Calculated properties

We ran HSE06 on Ga on Si's site next to a vacancy of Si in 4H-SiC (P63mc) (on the hexagonal site of Si and the quasi-cubic site of Si, net spin 3 μB at charge -2 and 2 μB at charge -3) (remark: the spin is unsure; the pair isn't bound at some charges; the carrier changes its orbital on the way; such barriers missed their lab check, and real ones can be far lower) and found that its nonradiative electron capture barrier in the Marcus approximation, charge state -2 before capture is 0.02 eV.
When an N atom (bonded to H, C and Si, and to Hf of the surface; donating an H bond to O; one of 2 alike) of intact adsorbed SiH2(NHtBu)2 on clean m-HfO2(-111) (0.76 nm⁻² coverage) is calculated with r2SCAN ΔSCF on r2SCAN+rVV10 geometries (remark: not checked against measurements; at best metastable, as a reacted form is lower), the core-level N 1s binding-energy shift (relative to N bonded to H, C and Si in gaseous SiH2(NHtBu)2) is -0.17 eV, the initial-state part of the N 1s shift (relative to N bonded to H, C and Si in gaseous SiH2(NHtBu)2) is 1.28 eV and the final-state (screening) part of the N 1s shift (relative to N bonded to H, C and Si in gaseous SiH2(NHtBu)2) is -1.45 eV.
When Ge-site P in quartz-type germanium dioxide (charge +1, C2 symmetry, local vibrational mode: the highest of 9) is calculated with r2SCAN, the proportion of the vibrational mode's kinetic energy localised on the phosphorus of the defect is 0.34, the highest single-atom kinetic energy fraction of the mode among 4 O neighbors at 1.54 Å from the defect P atom is 0.24, the proportion of the vibrational mode's kinetic energy carried by an O neighbour 1.54 Å away from the P of the defect (2nd greatest share of 4 such neighbours) is 0.22, the fraction of the mode's kinetic energy on an O atom 1.54 Å from the defect's P (3rd largest fraction among 4 such atoms) is 0.06, the proportion of the mode's vibrational kinetic energy localized on one O neighbor 1.54 Å from the P of the defect (4th highest of 4 such neighbors) is 0.05 and the vibration angle of the defect's P atom with respect to the c-axis is 38 °.
We ran PBEsol on C diffusion along the coincidence interface of Mo(001) with TiN(001) (matched at 8:9 surface cells, rotated by 45°, TiN strained by -0.7% and -0.7%) (remark: the same calculation in r2SCAN missed its lab check; an idealized interface) and found that its diffusion barrier of interstitial C along [010] is 2.20 eV and its diffusion barrier of interstitial C along [-100] is 2.20 eV.
When Ga-site Na in β-gallium oxide (C2/m) (octahedral Ga position, charge q = 0, defect density 1e20 cm⁻³) is calculated with r2SCAN + T-matrix and Boltzmann transport (remark: this method missed its lab check; rough, as an atom is too loosely held to be harmonic), the average defect scattering rate of 1.5 THz phonons from mass contrast alone is 0.17 ns⁻¹, the average defect scattering rate of 2 THz phonons from mass contrast alone is 0.59 ns⁻¹, the average defect scattering rate of 3 THz phonons from mass contrast alone is 2.4 ns⁻¹, the average defect scattering rate of 4 THz phonons from mass contrast alone is 12 ns⁻¹ and the average defect scattering rate of 6 THz phonons from mass contrast alone is 43 ns⁻¹.
When a wurtzite Al0.75Y0.25N(0001) capacitor with short-circuited Mo(110) electrodes (8 cation layers, ordered zigzag-chain alloy, bcc Mo electrodes lattice-matched to the film, monodomain) is calculated with RPBE on r2SCAN+rVV10 geometries (remark: the same calculation in r2SCAN+rVV10 missed its lab check; the electrode is strained by up to 5.1%; an interface reacted; includes any change in the interface's bonding), the electron barrier change ΔΦn upon polarization switching (away from the electrode minus toward it) is -0.70 eV.
We ran r2SCAN on an interstitial P atom in hexagonal gallium nitride (electrically neutral, paramagnetic with 1 unpaired e⁻) and found that its d(P–N) to the closest N atom is 1.61 Å, its P–N stretching force constant for the nearest N atom is 33.7 eV/Å², its d(P–Ga) to the closest Ga atom is 2.16 Å, its P–Ga stretching force constant for the nearest Ga atom is 15.7 eV/Å², its interatomic distance r_P–Ga (2nd nearest Ga) is 2.17 Å and its P–Ga stretching force constant for the 2nd nearest Ga atom is 14.7 eV/Å².
When the band of the Si-O stretch of O bonded to Hf and Si (mixed with the umbrella of SiH3 bonded to O; antisymmetric Hf-O stretch of O bonded to Hf and Si; the lower in wavenumber of 2 such; one mode per cell) at the reacting site after the step Hf-O-H* + SiH3(NiPr2) → Hf-O-SiH3* + HNiPr2 (earlier: HfCl4 binds at O-H and loses Cl as HCl, then H2O replaces the grafted group's Cl with OH, releasing HCl (three times)) on α-cristobalite SiO2(101) with 4.9 single silanols per nm² (1.6 nm² cell) is calculated with rev-vdW-DF2 (remark: such values missed their lab check in r2SCAN+rVV10; the product may have lower forms), the harmonic frequency ω is 1001 1/cm.
We ran rev-vdW-DF2 on the dissociation of adsorbed CH3CH2I into adsorbed CH2CH2I and H on F-precovered Mo(110) (10.7 F atoms per nm²) (surface cell area 1.12 nm²) (remark: the layer has a lower arrangement that the search missed; the barrier may be too high, as the path starts above the reactants' lowest state; the layer rearranges into a higher form than its reference, and a lower one may exist) and found that its TS C···H distance (bond cleavage) is 1.53 Å, its imaginary frequency of the transition state (magnitude, rigid slab) is 1022 1/cm, its net Bader charge of the adsorbate at the transition state is -0.12 e and its zero-point energy correction to the forward activation energy is -0.16 eV.
We ran rev-vdW-DF2 on the reaction CH3C(O)O* + O* → CH2C(O)O* + OH* on Ir(100) (remark: not checked against measurements) and found that its ΔEr (each adsorbed species calculated separately) is -0.11 eV.
When the ligand transfer O* + CF4 → O-CF3* + F*, which hands F to a top In atom (originally bonded to 5 O) on bare bixbyite-type In2O3(111) (1.78 nm² surface cell) is calculated with ωB97M-V//r2SCAN+rVV10 (remark: not checked against measurements), the energy of adsorption before the reaction step (negative if bound) is -0.34 eV.
When gaseous GaCl2(hfac) (name: dichloro(hexafluoroacetylacetonato)gallium) is calculated with binary-encounter-Bethe (BEB) theory on Hartree-Fock orbitals with an ωB97M-V threshold (remark: not checked against measurements), the electron collisional ionisation rate coefficient in a Maxwellian plasma with kT_e = 2 eV is 1.7e-16 m³/s, the electron collisional ionisation rate coefficient in a Maxwellian plasma with kT_e = 3 eV is 1.9e-15 m³/s, the electron collisional ionisation rate coefficient in a Maxwellian plasma with kT_e = 5 eV is 1.6e-14 m³/s and the electron collisional ionisation rate coefficient in a Maxwellian plasma with kT_e = 10 eV is 1.1e-13 m³/s.
We ran ωB97M-V/SMD//B3LYP-D4 with no outer waters and a literature proton hydration energy on the aqueous half-reaction [TiF6]²⁻ + e⁻ ⇌ [TiF6]³⁻ (remark: this method missed its lab check; the method's mean absolute error on like measurements is 0.49 V) and found that its standard reduction potential vs. SHE is -1.43 V.
We ran r2SCAN-D4/SMD//B3LYP-D4 on Si-C bond cleavage of the Si(OH)3-C2H5 cluster by the HF2⁻ anion in aqueous solution (pristine or plasma-exposed low-k film model) (dissociative alternative pathway (not the lowest found), 3 added explicit waters, etchant concentration 1 M) (remark: this method missed its lab check; rough, as a constrained structure stands in for a saddle) and found that its Gibbs free energy of activation ΔG‡ at 25 °C for the greatest climb from the reactants or any previously reached minimum is 158.8 kJ mol⁻¹.
We ran TASK on LiRh3 (Imm2) (remark: not checked against measurements) and found that its G/A (ballistic) across (001) is 1.06 ×10¹⁵ S/m², its G/A (ballistic) across (100) is 1.40 ×10¹⁵ S/m², its G/A (ballistic) across (010) is 0.793 ×10¹⁵ S/m², its G/A (ballistic) across (110) is 1.39 ×10¹⁵ S/m², its G/A (ballistic) across (101) is 1.33 ×10¹⁵ S/m² and its G/A (ballistic) across (011) is 1.04 ×10¹⁵ S/m².
We ran r2SCAN with HSE06 band edges on Al-site Gd in ordered Sc0.125Al0.875N (Cm) (ordered-alloy cell, site 2a, N coordination number 4, mean interatomic distance to these N atoms 1.91 Å) and found that its only stable charge state is 0.00 e.